Formula; System; Theory; Remark; Result
normal O site near the interface of an amorphous SiO2 film on amorphous InGaZnO4; 3.2 Å into the amorphous SiO2 from interface 1, total charge +1, reaction: O-H → H on another O, sought towards the channel's middle; r2SCAN + harmonic transition-state theory; "one path at one site in one model; may include a change elsewhere in the stack; only H's modes are counted; no tunnelling; not checked against measurements"; "ratio of forward rate constants for H and D, kf(H)/kf(D), at 125 °C 3.4; ratio of forward rate constants for H and D, kf(H)/kf(D), at 400 °C 2.3; reverse H/D kinetic isotope effect at 125 °C 3.1; reverse H/D kinetic isotope effect at 400 °C 2.1"
O vacancy near the interface of SiO2 on a Si0.75Ge0.25(001) layer strained to the Si lattice; 5.7 Å into the amorphous SiO2 from interface 1, total charge 0, reaction: Si-Si + H2O → Si-OH + H-Si; r2SCAN + harmonic transition-state theory; "one path at one site in one model; only H's modes are counted, with one too many at the saddle; no tunnelling; not checked against measurements"; "ratio of forward rate constants for H and D, kf(H)/kf(D), at 125 °C 1.8; ratio of forward rate constants for H and D, kf(H)/kf(D), at 400 °C 1.4; reverse H/D kinetic isotope effect at 125 °C 1.0; reverse H/D kinetic isotope effect at 400 °C 1.0"
Si(001)/SiO2 interface, model 2; Si dangling bond (backed by three Si, a centre of the Pb family) near the interface, 1.1 Å into the Si from interface 1, total charge 0, reaction: Si• + H2 → Si-H + H; r2SCAN + harmonic transition-state theory; "one path at one site in one model; the released atom ends up bonded, not free; only H's modes are counted; no tunnelling; the same calculation in HSE06 missed its lab check"; "ratio of forward rate constants for H and D, kf(H)/kf(D), at 125 °C 4.5; ratio of forward rate constants for H and D, kf(H)/kf(D), at 400 °C 2.9"